{"formula": "Y₃ScC₂Se₂(112̄0) slab", "sg": "P3m1", "case": "thickness t = 5.5 Å", "xc": "r2SCAN meta-GGA", "computed smallest direct gap [eV]": 0.540}
{"formula": "NaCaCoH6", "sg": "F-43m", "case": "(110) surface, 4.9 Å film", "xc": "r2SCAN meta-GGA", "computed smallest direct gap [eV]": 2.901}
{"formula": "NaHgSe(0 1 0) slab", "sg": "C2/m", "case": "thickness t = 10.7 Å", "xc": "DFT-LDA", "computed smallest direct gap [eV]": 1.638}
{"formula": "Cd₂HgSeTe₂(0 1 0) slab", "sg": "Cm", "case": "thickness t = 4.5 Å", "xc": "N12-SX", "computed smallest direct gap [eV]": 2.420}
{"formula": "HBiSe₂O₆", "sg": "Cc", "case": "free-standing 2D crystal, 2-layer slab", "xc": "HSE06+D3", "computed smallest direct gap [eV]": 4.835}
{"formula": "Ta2WMoO11", "sg": "R3m", "xc": "HISS", "computed smallest direct gap [eV]": 4.905}
{"formula": "Ag₂ZnIn₂S₅", "sg": "Cm", "xc": "HSE06 hybrid DFT", "computed smallest direct gap [eV]": 1.285}
{"formula": "Cu₂InAlTe₄(1 0 0) slab", "sg": "I4̄", "case": "thickness t = 6.1 Å", "xc": "PBEsol+D3(BJ)", "computed smallest direct gap [eV]": 0.927}
{"formula": "LaYBC₂(1 0 0) slab", "sg": "I4mm", "case": "thickness t = 7.5 Å", "xc": "HSE12", "computed smallest direct gap [eV]": 0.285}
{"formula": "MgCdZn₃Te₅(0 1 0) slab", "sg": "Cm", "case": "thickness t = 8.8 Å", "xc": "HSE06 hybrid DFT", "computed smallest direct gap [eV]": 2.675}
{"formula": "SrYAgSSe2", "sg": "Cmcm", "case": "(110) surface, 7.8 Å film", "xc": "HSE06 hybrid DFT", "computed smallest direct gap [eV]": 2.797}
{"formula": "Sb₂S₃", "sg": "P1̄", "xc": "HSE12s", "computed smallest direct gap [eV]": 2.854, "harmonic mean of the directional hole effective masses [m_e]": 1.612, "experimental value": "Sb2S3 (Pnma): smallest direct gap = 1.72 eV (single crystal, direct, optical absorption)"}
{"formula": "Cd3Hg2SeTe4", "sg": "R3m", "case": "(11-20) surface, 6.8 Å film", "xc": "BEEF-vdW", "computed smallest direct gap [eV]": 1.108}
{"formula": "Ga₃B₂NP₄(112̄0) slab", "sg": "R3m", "case": "thickness t = 3.4 Å", "xc": "r2SCAN+SOC", "computed smallest direct gap [eV]": 2.122}
{"formula": "SnFBr", "sg": "P2₁/m", "xc": "HSEsol", "computed smallest direct gap [eV]": 3.512}
{"formula": "LiTl₂GaF₆", "sg": "P3̄m1", "xc": "HSEsol", "computed smallest direct gap [eV]": 6.103}
{"formula": "LiAlSi₂O₆", "sg": "C2/c", "xc": "r2SCAN+D3(BJ)", "computed smallest direct gap [eV]": 6.642}
{"formula": "Cs₂RbI₃(1 0 0) slab", "sg": "Immm", "case": "thickness t = 5.3 Å", "xc": "HSE06 hybrid DFT", "computed smallest direct gap [eV]": 4.623}
{"formula": "Ag₂GeS₂Se(1 1 0) slab", "sg": "Cmc2₁", "case": "thickness t = 18.0 Å", "xc": "HSE12s", "computed smallest direct gap [eV]": 1.965}
{"formula": "Cs₂HfCl₄Br₂(1 0 0) slab", "sg": "C2/m", "case": "thickness t = 12.7 Å", "xc": "HSE06 hybrid DFT", "computed smallest direct gap [eV]": 5.110}
{"formula": "SrHfP₂(112̄0) slab", "sg": "R3m", "case": "thickness t = 11.5 Å", "xc": "SCAN+rVV10", "remark": "doubtful: the gap is so narrow that the bands may be crossed or inverted", "computed smallest direct gap [eV]": 0.313}
{"formula": "SrHOI", "sg": "Pnma", "case": "(110) surface, 9.2 Å film", "xc": "HSE06 hybrid DFT", "computed smallest direct gap [eV]": 4.447}
{"formula": "InGa₃N₂Sb₂(0 1 0) slab", "sg": "Cm", "case": "thickness t = 3.8 Å", "xc": "HSE06 hybrid DFT", "computed smallest direct gap [eV]": 2.605}
{"formula": "CdGaSbTe(112̄0) slab", "sg": "R3m", "case": "thickness t = 6.6 Å", "xc": "TASK", "computed smallest direct gap [eV]": 1.431}